crystal  symmetry  system  functional  remark  principal ⁷³Ge hyperfine value (smallest in size) [MHz]  principal ⁷³Ge hyperfine value (middle in size) [MHz]  principal ⁷³Ge hyperfine value (largest in size) [MHz]
Ge  -  C-vacancy complex, at the measured lattice, charge -1, spin 1/2, about Cs symmetry, nucleus: Ge with 4 Ge at 2.44 to 2.45 Å, 6.43 Å from the atom with the most spin  HSE06  sensitive to the k-mesh; the isotropic part lacks core polarization  -1.50  -1.53  -3.35
hexagonal La2O3  P-3m1  Ge on La's site next to Ge on La's site, charge +1, spin 1/2, about C1 symmetry, nucleus: Ge with 3 O at 1.80 to 1.87 Å, part of the defect and with the most spin  HSE06  this charge is never the stable one; the isotropic part lacks core polarization  -596  -597  -654